Crystal & Case & Theory & Remark & Result \\
\hline
V_O with 2 added H near the a-HfO2/a-InGaZnO4 interface & d_int = 6.3 Å (in a-InGaZnO4, from interface #1) & HISS & one site in one model; the glass itself may hold the carrier; the passivant doesn't stay bonded at the defect; a nearby site is lower; a lower state of another sort isn't counted; includes a wider rearrangement of the stack; the same calculation in HSE06 missed its lab check & Fermi level above the amorphous InGaZnO4 VBM at which charge states +4 and +2 have equal formation energy 2.92 eV \\
V_O with 2 added H near the a-Al2O3/a-InGaZnO4 interface & d_int = 2.5 Å (in a-InGaZnO4, from interface #2) & r2SCAN meta-GGA & one site in one model; the glass itself may hold the carrier; the passivant doesn't stay bonded at the defect; includes a wider rearrangement of the stack; an unsure charge correction; the same calculation in HSE06 missed its lab check & Fermi level above the amorphous InGaZnO4 VBM at which charge states +4 and +2 have equal formation energy 1.30 eV \\
interstitial H near the interface of amorphous SiO2 on amorphous InGaZnO4 (model 2) & 3.5 Å from interface 2 in a-InGaZnO4, bonded to 1 O for q = +1 and to 1 Ga + 1 In for q = -1 & TASK & one site in one model; one charge is only metastable; the glass itself may hold the carrier; not converged with the cell's size; its depth differs with its charge; the same calculation in HSE06 missed its lab check & Fermi level above the amorphous InGaZnO4 VBM at which charge states +1 and -1 have equal formation energy 2.72 eV \\